Simulation summary

1. otherwise H-saturated Si(111), reaction SiH3Cl(g) → SiH2Cl* + H* (dissociative adsorption) at two neighbouring top atoms (bare Si and bare Si), periodic surface cell, 1.15 nm²: HSE06-D3(BJ)//r2SCAN+rVV10 (remark: not checked against measurements) E$_{ads}$ before reaction (negative = bound) -0.42 eV, product energy referenced to the separated reactants -2.70 eV
2. hydroxylated α-cristobalite SiO$_2$(101) (4.9 OH/nm², single silanols), etch step (*O)2GeF2 + HCl(g) → (*O)GeClF2 + *OH (HCl breaking the Ge-O back bond; once the site has reacted with 1 HF; Ge in place of the reacting Si atom), supercell cross-section 1.63 nm²: HSE06-D3(BJ)//r2SCAN+rVV10 with a CCSD(T) cluster correction (remark: not checked against measurements) adsorption energy E$_{ads}$ before reaction (negative = exothermic) -0.36 eV, relative energy of the product (separated reactants = 0) -0.34 eV